{"formula": "MnMoV2(110) slab", "sg": "Fm-3m, No. 225", "case": "8.3-Å-thick slab", "xc": "GGA-PBEsol", "work function φ [eV]": 4.8}
{"formula": "LiAgSO4", "sg": "I-4", "case": "Au substituting for Ag, 1 in 5", "xc": "r²SCAN", "lattice constant a [angstrom]": 5.149, "c-axis lattice parameter [angstrom]": 7.325, "⟨dNN⟩ (dopant site, 4-fold coordination) [angstrom]": 2.509, "lattice volume change on a per-atom basis [%]": 0.438}
{"formula": "Sc4SbS3", "sg": "P6_3/mmc, No. 194", "case": "As incorporated on the Sb sublattice, 1/6 substitution", "xc": "GGA-PBEsol", "density of states within about 0.4 eV of the Fermi energy [states/eV per atom]": 0.476}
{"formula": "Mn5WTa4(110) slab", "sg": "P4/mmm, No. 123", "case": "8.5-Å-thick slab", "xc": "r²SCAN", "surface energy [J/m^2]": 3.2}
{"formula": "TcUC2(001) slab", "sg": "Pnma, No. 62", "case": "11.0-Å-thick slab", "xc": "HSEsol", "remark": "doubtful: it includes the strain energy of another functional's geometry", "surface energy [J/m^2]": 3.1}
{"formula": "LaSc2Ga4", "sg": "Immm", "case": "(010) surface, 8.3 Å film", "xc": "SG4", "remark": "doubtful: it includes the strain energy of another functional's geometry", "surface energy [J/m^2]": 1.4}
{"formula": "ordered TaPtSe2.5Te1.5", "sg": "P3m1, No. 156", "case": "P incorporated on the Se sublattice (site 5 of 5), 1/20 substitution", "xc": "r2SCAN+D3(BJ)-ATM", "density of states within about 0.4 eV of the Fermi energy [states/eV per atom]": 0.381}
{"formula": "Ti8Ir2Ga", "sg": "C2/m", "case": "(110) surface, 4.1 Å film", "xc": "PET-OMAD-S (machine-learned potential)", "surface energy [J/m^2]": 2.1}
{"formula": "MgCd2SSe2", "sg": "Imm2", "xc": "HSE06", "calculated widest gap in the density of states around EF [eV]": 2.188, "calculated energy of the lowest unoccupied state relative to the highest occupied state [eV]": 2.188}
{"formula": "CdSr2PAs", "sg": "Cmc2_1, No. 36", "xc": "GGA-PBEsol", "lowest zone-centre optic mode frequency (negative when imaginary) [cm^-1]": 70.48}
{"formula": "ordered Hf0.75Ti0.25S1.5Se0.5", "sg": "Cm, No. 8", "case": "sheet, 1 monolayer", "xc": "r2SCAN+D3(BJ)", "E_vac − E_CBM [eV]": 5.5}
{"formula": "ReMo3S7Te", "sg": "Pm, No. 6", "xc": "r²SCAN", "density of states within about 0.4 eV of the Fermi energy [states/eV per atom]": 0.242, "spin polarization near the Fermi level [%]": 11.10, "largest local spin magnetic moment μ_spin [Bohr magnetons]": 0.301}